At the DFT-PBEsol level, a (001)-oriented surface of ZrGe₃ (space group Cmcm, no. 63) (film thickness 5.7 Å) shows a computed bandgap energy of 0.00 eV. According to MACE-MPA-0 (machine-learned potential), neutral Te_Cd (site 7 of 7) in Cd₇ZnSe₅Te₃ (space group P3m1, no. 156) (48-atom supercell, referenced to the pure elements) has an E_f of 2.29 eV.